Relaxed structures from a DFT study of interstitial In near the interface of amorphous HfO2 on amorphous InGaZn4O7

They can include metastable forms and reference structures, such as a clean host or a free molecule. Learned potentials proposed many of the starting structures, and made any amorphous part.

A periodic cell (Ga11Hf40In12O157Zn44, charge +1), relaxed in r2SCAN:
264
Lattice="11 0 0 0 11 0 0 0 26.5684" pbc="T T T"
O 4.431 8.588 0.162
O 10.987 7.112 0.567
O 2.975 6.474 0.695
In 1.476 2.534 0.842
O 6.799 8.954 0.943
O 9.741 9.485 0.891
Zn 7.367 7.094 1.114
Zn 0.159 10.793 1.054
O 6.192 5.541 1.31
O 1.903 9.966 1.348
Zn 5.921 1.783 1.458
O 1.337 4.482 1.499
Zn 2.886 8.357 1.471
O 5.2 10.966 1.539
In 8.015 10.494 1.612
O 10.864 1.571 2.024
Zn 4.451 5.996 1.995
Zn 3.338 0.056 2.113
Zn 10.174 7.915 2.184
O 7.809 1.434 2.313
O 2.632 1.848 2.46
Zn 5.555 9.119 2.523
O 5.406 3.246 2.584
O 8.913 4.123 2.667
Zn 6.941 4.361 2.688
Ga 9.306 2.359 2.773
O 8.433 7.25 2.788
O 4.251 7.787 2.891
Zn 1.479 5.176 3.244
O 3.462 5.405 3.623
O 7.054 9.952 3.591
Zn 0.992 1.832 3.703
In 3.731 3.204 3.728
O 0.113 6.497 3.656
O 10.264 9.172 3.909
O 3.974 10.57 3.981
In 9.05 5.706 4.12
Zn 5.772 0.23 4.354
O 1.72 3.507 4.45
O 9.954 1.874 4.514
O 2.182 8.347 4.543
Zn 8.216 8.693 4.469
O 7.1 4.875 4.614
Ga 3.611 7.034 4.609
Zn 10.137 10.94 4.708
Ga 0.4 7.947 4.767
O 5.02 2.042 5.012
O 1.263 0.295 5.073
Ga 2.725 10.025 5.142
Zn 6.354 3.352 5.431
O 8.274 7.193 5.671
O 5.037 7.368 5.723
Zn 1.04 4.674 5.915
O 10.045 4.957 5.868
Zn 9.545 3.065 6.091
Zn 6.525 6.137 6.074
O 8.878 10.38 6.082
O 2.366 6.094 6.236
O 5.987 10.836 6.364
Ga 1.166 1.351 6.62
O 0.087 7.93 6.573
Zn 4.652 1.294 6.744
O 7.75 2.415 6.706
Zn 5.351 8.984 6.719
O 5.333 4.488 6.833
Ga 7.671 0.498 6.9
O 0.435 2.986 6.926
O 3.263 9.487 6.863
In 9.458 6.562 7.324
Zn 10.176 9.555 7.345
O 2.832 1.133 7.391
Zn 3.705 5.297 7.43
Zn 1.983 7.667 7.522
O 0.096 0.28 7.684
O 7.608 5.518 7.941
O 6.33 8.345 8.33
In 6.568 3.642 8.365
Ga 2.626 10.453 8.44
O 5.21 2.017 8.476
O 7.694 0.271 8.712
Zn 0.607 3.882 8.71
O 9.386 8.379 8.733
O 2.573 4.144 8.835
O 10.65 5.563 8.761
O 3.483 6.903 8.796
O 1.453 9.065 8.848
Zn 3.284 2.354 9.164
Ga 0.195 0.92 9.417
Zn 4.607 8.37 9.417
Zn 5.707 0.53 9.576
In 6.69 6.45 9.558
O 4.159 10.253 9.562
O 1.993 0.761 9.814
O 10.646 2.592 9.813
In 7.692 9.345 9.756
O 5.299 4.889 9.971
In 10.919 8.92 10.29
Zn 8.232 1.357 10.367
O 7.338 3.122 10.367
In 3.244 5.513 10.377
O 10.069 10.855 10.352
Ga 10.222 5.905 10.49
O 6.023 7.975 10.833
O 8.364 6.11 10.865
O 4.015 2.086 11.002
O 6.864 10.978 11.04
O 0.482 7.097 11.111
Zn 5.532 3.334 11.281
O 8.88 8.855 11.481
In 3.244 10.984 11.491
Zn 8.335 4.27 11.625
Zn 10.741 2.622 11.768
O 10.34 4.54 11.76
O 2.228 4.601 12.011
O 3.632 6.89 12.049
O 1.503 9.793 11.951
O 9.037 1.597 12.232
Zn 1.997 7.955 12.204
Zn 9.367 10.618 12.194
Zn 2.709 2.683 12.356
Zn 8.15 7.39 12.502
Ga 5.101 7.939 12.501
O 4.601 9.707 12.511
Zn 6.248 10.767 12.847
O 0.988 1.859 13
Zn 0.579 5.424 13.027
O 5.109 3.978 13.064
O 3.653 0.923 13.441
O 6.404 6.984 13.423
Zn 3.513 5.18 13.458
O 8.094 4.085 13.572
O 6.45 1.589 13.691
Zn 0.987 10.887 13.689
Ga 8.174 2.237 13.768
O 9.448 6.675 13.795
O 1.305 7.101 13.825
O 10.127 9.997 13.868
Zn 6.311 5.02 14.086
Zn 10.638 8.126 14.238
O 7.017 9.573 14.179
O 2.966 3.254 14.329
Hf 4.762 2.236 14.643
Zn 3.996 10.283 14.59
O 10.968 4.301 14.709
O 4.405 8.297 14.75
O 2.117 9.762 14.935
Hf 1.199 2.722 15.018
O 9.154 1.481 15.11
Hf 9.159 5.214 15.171
Hf 8.569 10.374 15.229
O 3.41 5.864 15.253
Hf 2.494 7.722 15.438
Hf 6.342 7.828 15.488
O 0.854 0.899 15.6
O 7.222 5.891 15.616
O 5.248 3.803 15.927
O 4.621 0.727 16.032
O 8.295 8.431 16.006
O 0.435 8.243 16.107
O 8.324 3.742 16.341
O 7.279 0.486 16.366
O 9.921 10.25 16.746
O 2.084 3.271 16.811
Hf 1.148 10.303 16.835
O 9.754 6.21 16.873
Hf 3.566 4.806 17.008
O 5.313 6.527 17.026
O 5.782 9.097 16.982
In 0.826 5.707 17.123
Hf 8.553 1.875 17.171
Hf 9.786 8.221 17.335
O 2.769 8.662 17.263
Hf 6.688 4.705 17.42
Hf 5.716 0.069 17.624
O 1.864 0.653 18.082
O 10.745 4.02 18.171
Hf 4.428 7.904 18.238
O 10.12 1.362 18.321
O 7.264 2.906 18.358
O 4.937 4.205 18.445
Hf 0.984 2.355 18.574
O 3.184 6.196 18.571
O 0.158 9.401 18.644
O 7.749 5.861 18.744
O 7.589 0.397 18.808
O 8.599 8.727 18.888
O 4.674 9.87 18.969
O 5.106 1.468 19.203
O 0.374 6.721 19.283
O 2.337 3.766 19.407
Hf 9.562 5.13 19.4
Hf 9.401 10.629 19.538
O 5.654 7.453 19.866
Hf 4.235 3.225 20.087
Hf 7.239 1.972 20.293
Hf 1.893 5.611 20.275
Hf 1.072 8.774 20.34
O 8.704 3.603 20.374
Hf 7.665 7.723 20.35
O 0.632 1.979 20.553
O 2.396 10.298 20.572
Hf 4.366 10.947 20.58
O 9.002 1.106 20.83
O 2.713 7.567 20.798
O 10.929 4.692 20.932
O 9.003 6.447 21.018
O 5.958 3.394 21.116
O 10.906 10.334 21.051
O 3.378 1.649 21.201
O 8.414 9.521 21.247
O 3.667 4.989 21.294
O 6.223 0.477 21.369
Hf 10.032 2.713 21.657
Hf 4.727 7.339 21.708
Hf 1.611 0.714 21.874
O 4.714 9.44 21.924
O 0.042 7.945 22.02
O 6.734 8.023 22.202
O 1.475 5.869 22.413
O 5.868 5.872 22.633
Hf 10.235 5.905 22.606
O 7.937 2.523 22.68
Hf 6.589 10.064 22.756
O 1.758 3.174 22.934
Hf 9.943 9.83 22.855
O 10.853 1.132 22.966
Hf 6.596 4.035 23
O 1.617 9.731 23.042
Hf 2.986 4.587 23.222
O 10.339 3.906 23.304
O 3.666 7.263 23.422
Hf 1.649 7.709 23.419
O 8.329 5.444 23.505
O 4.691 3.438 23.648
O 8.328 10.838 23.566
O 8.951 8.171 23.735
O 2.387 0.955 23.826
Hf 7.155 7.065 24.105
O 5.778 0.563 24.204
Hf 0.579 2.437 24.515
O 0.058 6.72 24.498
O 6.127 8.876 24.543
Hf 7.814 1.46 24.686
O 10.784 9.698 24.783
Hf 4.103 1.843 24.874
O 2.544 5.617 24.919
O 7.228 3.526 24.999
Zn 9.18 4.084 24.982
Hf 1.869 10.399 25.068
O 9.591 2.044 25.161
O 5.653 6.08 25.251
O 2.192 8.375 25.271
Hf 3.96 7.121 25.514
O 2.452 2.905 25.567
Hf 9.909 8.091 25.657
O 0.044 4.066 25.804
O 3.722 10.996 25.774
O 8.226 7.031 25.921
O 0.861 0.89 26.078
Hf 5.604 10.145 26.098
O 7.328 0.35 26.324
Zn 5.941 4.368 26.277
O 5.151 2.566 26.39
Hf 1.141 5.644 26.428

A periodic cell (Ga11Hf40In12O157Zn44, charge +2, net moment 1 μB), relaxed in r2SCAN:
264
Lattice="11 0 0 0 11 0 0 0 26.5684" pbc="T T T"
O 4.426 8.584 0.157
O 10.965 7.101 0.568
O 2.973 6.465 0.69
In 1.455 2.531 0.859
O 6.789 8.951 0.943
O 9.731 9.478 0.882
Zn 7.355 7.094 1.118
Zn 0.145 10.788 1.066
O 6.185 5.54 1.302
O 1.904 9.969 1.302
Zn 5.911 1.781 1.467
O 1.332 4.482 1.516
Zn 2.883 8.356 1.47
O 5.191 10.965 1.53
In 8.008 10.489 1.617
O 10.851 1.561 2.03
Zn 4.444 5.987 1.996
Zn 3.328 0.054 2.109
Zn 10.168 7.91 2.191
O 7.798 1.429 2.313
O 2.621 1.841 2.467
Zn 5.546 9.12 2.53
O 5.391 3.256 2.572
O 8.906 4.12 2.661
Zn 6.934 4.361 2.684
Ga 9.294 2.356 2.776
O 8.425 7.248 2.786
O 4.243 7.785 2.883
Zn 1.476 5.177 3.26
O 3.458 5.404 3.626
O 7.048 9.949 3.59
Zn 0.983 1.835 3.711
In 3.725 3.202 3.728
O 0.108 6.501 3.654
O 10.264 9.173 3.901
O 3.975 10.564 3.971
In 9.048 5.702 4.116
Zn 5.771 0.234 4.353
O 9.951 1.875 4.514
O 1.719 3.505 4.457
O 2.181 8.348 4.539
Zn 8.212 8.689 4.466
O 7.097 4.876 4.607
Ga 3.609 7.036 4.605
Zn 10.139 10.94 4.701
Ga 0.399 7.95 4.765
O 5.023 2.044 5.006
O 1.264 0.292 5.072
Ga 2.728 10.025 5.138
Zn 6.354 3.355 5.428
O 8.275 7.191 5.669
O 5.038 7.37 5.715
Zn 1.041 4.673 5.921
O 10.048 4.956 5.864
Zn 9.548 3.066 6.09
Zn 6.526 6.139 6.066
O 8.88 10.383 6.075
O 2.366 6.095 6.238
O 5.989 10.84 6.363
Ga 1.172 1.35 6.616
O 0.09 7.933 6.572
Zn 4.658 1.302 6.741
O 7.752 2.418 6.704
Zn 5.359 8.986 6.705
O 5.342 4.493 6.836
Ga 7.675 0.502 6.89
O 0.435 2.981 6.929
O 3.268 9.487 6.859
In 9.465 6.558 7.315
Zn 10.175 9.557 7.331
O 2.84 1.137 7.386
Zn 3.711 5.299 7.422
Zn 1.989 7.667 7.518
O 0.116 0.269 7.685
O 7.622 5.513 7.944
O 6.341 8.344 8.32
In 6.584 3.64 8.36
Ga 2.636 10.456 8.431
O 5.218 2.023 8.476
O 7.705 0.274 8.704
Zn 0.613 3.884 8.706
O 9.393 8.38 8.726
O 2.579 4.145 8.839
O 10.66 5.567 8.756
O 3.496 6.898 8.794
O 1.481 9.058 8.858
Zn 3.294 2.357 9.16
Ga 0.211 0.921 9.412
Zn 4.615 8.371 9.391
Zn 5.733 0.526 9.553
In 6.699 6.45 9.55
O 4.177 10.257 9.555
In 7.704 9.345 9.742
O 2.01 0.767 9.809
O 10.657 2.592 9.814
O 5.312 4.892 9.985
In 10.923 8.916 10.266
O 10.084 10.854 10.345
Zn 8.257 1.357 10.359
O 7.353 3.117 10.37
In 3.255 5.508 10.371
Ga 10.23 5.91 10.482
O 6.033 7.983 10.821
O 8.372 6.111 10.866
O 4.023 2.096 11.005
O 6.884 10.978 11.03
O 0.489 7.103 11.109
Zn 5.545 3.333 11.273
O 8.889 8.858 11.475
In 3.274 10.991 11.469
Zn 8.355 4.266 11.613
Zn 10.766 2.637 11.761
O 10.357 4.552 11.76
O 2.247 4.598 12.029
O 1.531 9.822 11.954
O 3.642 6.891 12.052
O 9.073 1.595 12.232
Zn 2.01 7.977 12.172
Zn 9.39 10.614 12.183
Zn 2.737 2.69 12.377
Zn 8.166 7.391 12.491
Ga 5.118 7.942 12.474
O 4.618 9.715 12.53
Zn 6.295 10.741 12.831
O 1.004 1.894 13.024
Zn 0.596 5.455 13.014
O 5.118 3.972 13.075
O 3.669 0.947 13.426
Zn 3.535 5.199 13.44
O 6.408 6.985 13.418
O 8.118 4.081 13.573
O 6.489 1.566 13.679
Zn 0.998 10.91 13.673
Ga 8.207 2.231 13.759
O 9.445 6.693 13.808
O 1.313 7.147 13.804
O 10.15 10.005 13.866
Zn 6.356 5.027 14.048
Zn 10.65 8.135 14.244
O 7.039 9.556 14.19
O 3.005 3.256 14.417
Hf 4.802 2.206 14.615
Zn 4.016 10.294 14.567
O 10.988 4.332 14.702
O 4.42 8.306 14.761
O 2.12 9.803 14.929
Hf 1.201 2.746 15.014
O 9.158 1.483 15.128
Hf 9.179 5.22 15.171
O 3.293 5.875 15.237
Hf 8.594 10.368 15.232
Hf 2.51 7.785 15.403
Hf 6.369 7.831 15.481
O 0.879 0.939 15.632
O 7.229 5.893 15.619
O 5.305 3.783 15.918
O 4.648 0.716 16.023
O 8.306 8.435 16.033
O 0.489 8.181 16.136
O 7.298 0.454 16.384
O 8.349 3.757 16.368
O 9.989 10.214 16.704
Hf 1.169 10.325 16.849
O 2.004 3.419 16.853
Hf 3.649 4.73 16.886
O 9.786 6.206 16.866
O 5.275 6.494 17.008
O 5.771 9.056 17.008
Hf 8.54 1.879 17.179
In 0.833 5.682 17.253
Hf 9.813 8.215 17.35
O 2.777 8.704 17.251
Hf 6.703 4.71 17.427
Hf 5.721 0.053 17.637
O 1.876 0.688 18.092
O 10.747 4.04 18.218
Hf 4.402 7.901 18.214
O 10.1 1.351 18.324
O 2.94 6.089 18.303
O 7.245 2.907 18.363
O 4.913 4.223 18.445
Hf 0.951 2.35 18.623
O 7.739 5.882 18.743
O 0.167 9.406 18.658
O 7.57 0.39 18.825
O 8.602 8.726 18.882
O 4.662 9.857 18.964
O 5.084 1.463 19.192
O 0.324 6.688 19.246
Hf 9.523 5.132 19.437
O 2.288 3.724 19.504
Hf 9.382 10.619 19.575
O 5.618 7.417 19.832
Hf 4.215 3.219 20.088
Hf 7.216 1.966 20.306
Hf 1.826 5.563 20.322
Hf 7.636 7.724 20.333
Hf 1.08 8.774 20.343
O 8.684 3.597 20.387
O 0.59 1.963 20.58
O 2.744 7.53 20.608
O 2.378 10.293 20.571
Hf 4.345 10.942 20.575
O 8.977 1.099 20.848
O 10.902 4.707 20.964
O 8.98 6.463 21.018
O 5.934 3.389 21.12
O 10.894 10.328 21.073
O 3.359 1.637 21.211
O 8.394 9.513 21.236
O 3.653 5.024 21.267
O 6.196 0.475 21.37
Hf 9.995 2.704 21.699
Hf 4.697 7.322 21.685
Hf 1.594 0.7 21.898
O 4.69 9.427 21.903
O 0.047 7.941 22.019
O 6.704 8.013 22.18
O 1.476 5.897 22.408
O 5.826 5.862 22.628
Hf 10.191 5.921 22.641
O 7.92 2.516 22.677
Hf 6.549 10.06 22.762
Hf 9.909 9.808 22.858
O 10.84 1.142 22.978
O 1.763 3.216 22.96
Hf 6.583 4.034 23.008
O 1.655 9.723 23.056
Hf 3.002 4.619 23.226
O 10.32 3.92 23.326
O 3.623 7.271 23.398
O 8.289 5.438 23.483
Hf 1.606 7.714 23.473
O 8.303 10.818 23.564
O 4.68 3.439 23.654
O 8.943 8.131 23.712
O 2.348 0.973 23.847
Hf 7.123 7.058 24.096
O 5.765 0.552 24.2
Hf 0.584 2.438 24.527
O 0.024 6.699 24.513
O 6.103 8.864 24.533
Hf 7.801 1.448 24.693
O 10.78 9.657 24.758
Hf 4.087 1.851 24.884
O 2.518 5.628 24.915
O 7.228 3.523 25.001
Zn 9.174 4.059 25.013
Hf 1.865 10.4 25.098
O 9.581 2.03 25.155
O 5.627 6.065 25.236
O 2.171 8.367 25.308
Hf 3.947 7.123 25.511
O 2.449 2.902 25.6
Hf 9.881 8.08 25.673
O 0.036 4.051 25.828
O 3.717 10.995 25.766
O 8.196 7.027 25.909
O 0.839 0.885 26.082
Hf 5.596 10.142 26.102
O 7.327 0.335 26.321
Zn 5.937 4.362 26.283
O 5.161 2.553 26.383
Hf 1.133 5.636 26.448

A periodic cell (Ga11Hf40In12O157Zn44, charge +1), relaxed in r2SCAN:
264
Lattice="11 0 0 0 11 0 0 0 26.5684" pbc="T T T"
O 4.356 8.604 0.17
O 10.932 7.119 0.596
In 1.58 2.518 0.75
O 2.895 6.465 0.686
O 6.764 8.957 0.913
O 9.699 9.512 0.919
Zn 0.134 10.815 1.031
Zn 7.334 7.097 1.138
Zn 5.925 1.749 1.34
O 6.171 5.538 1.326
O 1.313 4.438 1.41
Zn 2.796 8.348 1.464
O 1.82 9.957 1.482
In 7.967 10.504 1.603
O 5.171 10.945 1.575
Zn 4.424 6.013 1.939
O 10.918 1.588 1.964
Zn 3.315 0.016 2.132
Zn 10.17 7.959 2.192
O 7.83 1.416 2.359
O 2.673 1.843 2.395
O 5.485 3.174 2.546
Zn 5.527 9.109 2.516
O 8.971 4.105 2.569
Zn 6.995 4.312 2.616
Ga 9.355 2.338 2.709
O 8.44 7.231 2.783
O 4.213 7.783 2.847
Zn 1.51 5.125 3.16
O 3.488 5.365 3.555
O 0.158 6.463 3.625
O 7.055 9.903 3.58
Zn 1.026 1.8 3.654
In 3.793 3.172 3.66
O 10.261 9.133 3.924
In 9.123 5.65 4.045
O 3.996 10.574 4.006
Zn 5.812 0.24 4.306
O 1.775 3.469 4.382
Zn 8.225 8.624 4.412
O 10.003 1.847 4.453
O 7.19 4.817 4.535
Ga 3.595 7.012 4.542
O 2.189 8.344 4.498
Ga 0.426 7.913 4.741
Zn 10.149 10.919 4.69
O 5.066 2.04 4.989
O 1.279 0.262 5.06
Ga 2.741 9.998 5.139
Zn 6.446 3.305 5.384
O 8.326 7.142 5.646
O 5.065 7.337 5.618
Zn 1.094 4.603 5.841
O 10.115 4.904 5.804
Zn 6.586 6.13 5.913
Zn 9.602 3.01 6.037
O 2.399 6.074 6.088
O 8.956 10.389 6.126
O 6.043 10.79 6.323
Ga 1.228 1.276 6.627
O 0.146 7.905 6.561
Zn 5.432 8.937 6.616
Zn 4.703 1.239 6.702
O 7.825 2.366 6.675
O 5.536 4.546 6.77
O 3.264 9.395 6.848
Ga 7.698 0.461 6.924
O 0.468 2.904 6.871
Zn 3.819 5.254 7.105
In 9.568 6.495 7.254
O 2.902 1.034 7.377
Zn 10.218 9.521 7.359
Zn 2.044 7.657 7.455
O 0.241 0.184 7.757
O 7.872 5.38 7.988
O 6.458 8.264 8.203
In 6.711 3.592 8.322
O 5.35 1.996 8.362
Ga 2.685 10.378 8.445
O 2.737 4.002 8.47
O 3.617 6.857 8.548
Zn 0.763 3.802 8.629
O 7.734 0.241 8.746
O 10.875 5.544 8.672
O 9.457 8.339 8.762
O 1.549 8.965 8.937
Zn 3.434 2.291 9.151
Zn 4.723 8.303 9.234
In 6.869 6.417 9.45
Ga 0.321 0.887 9.47
O 4.273 10.159 9.504
Zn 5.751 0.601 9.695
In 7.745 9.333 9.749
O 2.129 0.732 9.845
O 10.833 2.587 9.831
O 5.501 4.846 9.916
In 3.426 5.368 9.957
In 10.949 8.907 10.327
Zn 8.318 1.325 10.405
O 7.462 3.082 10.354
Ga 10.296 5.812 10.351
O 10.161 10.887 10.44
O 6.191 7.977 10.695
O 4.414 1.783 10.849
O 8.48 6.087 10.854
O 7.004 10.945 11.148
O 0.439 7.037 11.191
Zn 5.637 3.256 11.269
O 2.751 4.097 11.427
In 3.421 10.884 11.435
O 8.973 8.851 11.5
Zn 8.421 4.227 11.625
O 10.45 4.526 11.719
O 3.766 6.917 11.688
Zn 10.804 2.599 11.79
O 1.649 9.731 11.911
Zn 2.114 7.855 12.102
Zn 9.262 10.643 12.243
O 9.072 1.659 12.316
Ga 5.233 7.959 12.289
Zn 2.788 2.48 12.475
Zn 8.229 7.382 12.479
O 4.735 9.681 12.543
Zn 3.76 5.195 12.735
Zn 0.041 5.943 12.941
Zn 6.31 10.883 12.978
O 0.927 1.709 13.119
O 5.231 3.957 13.091
O 3.841 0.97 13.36
O 6.444 7.079 13.371
Zn 1.025 10.726 13.51
O 8.195 4.194 13.572
O 1.332 7.437 13.84
O 6.552 1.678 13.899
Ga 8.271 2.352 13.895
O 9.508 6.749 13.888
O 10.142 10.116 13.919
Zn 6.453 5.131 14.001
O 7.112 9.672 14.327
O 2.754 2.984 14.47
In 2.096 5.144 14.5
Zn 10.594 8.286 14.479
O 10.995 4.439 14.744
Zn 4.048 10.452 14.696
Hf 4.769 2.382 14.758
O 4.427 8.447 14.899
Hf 0.8 2.558 15.07
O 2.06 10.172 15.101
O 9.484 1.779 15.185
Hf 9.192 5.323 15.426
Hf 8.702 10.428 15.434
Hf 6.451 7.989 15.521
Hf 2.51 8.095 15.509
O 7.218 6.014 15.598
O 4.751 0.828 16.066
O 4.95 3.943 16.055
O 2.726 6.202 16.136
O 8.476 8.421 16.066
O 0.556 8.197 16.223
O 8.117 3.845 16.27
O 0.698 1.247 16.429
O 7.532 0.656 16.51
O 1.783 3.563 16.752
O 10.108 10.148 16.783
O 5.939 9.209 17.049
O 9.779 6.125 17.135
O 5.352 6.635 17.082
Hf 1.226 10.408 17.156
Hf 8.729 2.17 17.344
O 2.84 8.918 17.338
Hf 6.551 4.81 17.441
Hf 3.308 4.794 17.466
Hf 10.018 8.119 17.538
Hf 5.854 0.182 17.723
O 10.219 3.605 18.07
Hf 4.481 7.999 18.247
O 2.081 0.696 18.388
Hf 0.931 2.325 18.401
O 7.232 2.963 18.399
O 10.108 1.125 18.46
O 4.913 4.318 18.616
O 7.669 5.879 18.769
O 3.089 6.385 18.775
O 0.261 9.42 18.756
O 7.499 0.396 19.005
O 8.667 8.716 18.959
O 4.755 9.949 18.994
O 2.313 3.88 19.194
O 5.087 1.54 19.258
Hf 9.555 5.161 19.253
O 0.247 6.838 19.387
Hf 9.318 10.653 19.648
O 5.581 7.495 19.907
Hf 4.16 3.239 20.188
Hf 1.769 5.668 20.32
Hf 7.188 2.044 20.413
O 8.656 3.658 20.442
Hf 7.617 7.717 20.365
O 0.626 2.005 20.464
Hf 1 8.777 20.514
Hf 4.319 10.992 20.602
O 2.378 10.274 20.699
O 10.912 4.678 20.789
O 8.949 1.157 20.947
O 8.912 6.403 21.008
O 2.551 7.53 21.1
O 10.822 10.349 21.114
O 3.315 1.688 21.22
O 5.873 3.478 21.154
O 8.299 9.544 21.332
O 3.419 4.822 21.398
O 6.136 0.535 21.456
Hf 10.083 2.762 21.557
Hf 4.655 7.4 21.778
Hf 1.536 0.767 21.869
O 4.71 9.464 21.92
O 10.906 7.9 22.097
O 6.691 7.99 22.232
O 1.302 5.759 22.487
Hf 10.097 5.91 22.601
O 7.685 2.509 22.74
O 5.702 5.905 22.679
Hf 6.596 10.042 22.73
O 1.464 2.979 22.809
O 10.767 1.072 23.013
Hf 9.914 9.869 22.951
Hf 6.443 4.082 23.058
O 1.395 9.659 23.062
O 10.165 3.911 23.252
Hf 2.713 4.371 23.299
Hf 1.591 7.618 23.437
O 8.205 5.479 23.535
O 3.643 7.466 23.508
O 4.542 3.417 23.63
O 8.262 10.863 23.636
O 2.496 0.811 23.728
O 8.859 8.226 23.812
Hf 7.074 7.1 24.17
O 5.684 0.584 24.261
Hf 0.336 2.441 24.529
O 10.941 6.728 24.531
O 6.092 8.924 24.556
Hf 7.68 1.504 24.659
Hf 4.047 1.774 24.829
O 2.427 5.7 24.842
O 10.682 9.775 24.894
Zn 9.026 4.167 25.001
Hf 1.792 10.377 25.01
O 7.091 3.56 25.053
O 9.441 2.087 25.228
O 2.309 3.002 25.304
O 5.575 6.1 25.298
O 2.061 8.377 25.312
Hf 3.884 7.14 25.526
O 10.897 4.141 25.741
Hf 9.841 8.108 25.692
O 3.614 0.005 25.855
O 0.845 0.935 26.03
O 8.179 7.005 25.954
Hf 5.521 10.16 26.112
Zn 5.803 4.368 26.323
O 7.172 0.47 26.393
O 4.916 2.615 26.415
Hf 1.041 5.667 26.387
